First-principles data

low-density a-InGaZnO4 (ρ = 4.75 g/cm³), O atom (bonded to 2 In and 1 Ga; 3.49 Å from the defect) at an O vacancy holding one H (charge -1; as H on metal; the missing O was bonded to 3 In; nearest metals In at 1.6 Å, In at 1.9 Å, In at 2.1 Å, Zn at 3.0 Å and Zn at 3.3 Å)
functional: r²SCAN
remark: such values missed their lab check; a learned potential made the glass; it may ionize in a larger cell; metals trap two of the electrons, and in HSE06 such forms are almost never as stable as charge +1
oxygen-17 quadrupolar coupling C_Q: 3.34 MHz
electric-field-gradient (EFG) asymmetry η: 0.72